DFT results

Task: estimate the GGA-PBEsol result for Nd-substituted polar orthorhombic HfO<sub>2</sub> with Nd on 6.25% of cation sites and 1.56% of the O sites vacant to compensate it ((111) film, +2% biaxial strain, one Hf<sub>30</sub>Nd<sub>2</sub>O<sub>63</sub> SQS) (remark: not checked against measurements; 4f levels left out).
Answer: computed bandgap energy (counting any defect levels) 3.49 eV

Q: What does GGA-PBEsol give for wurtzite ZnO alloyed with Li and Y at 16.7% and 16.7% of the cation sites, respectively (fully relaxed, single Zn<sub>32</sub>Li<sub>8</sub>Y<sub>8</sub>O<sub>48</sub> SQS) (remark: the same calculation in HSE06 missed its lab check)?
A: The computed bandgap energy (counting any defect levels) is 1.45 eV.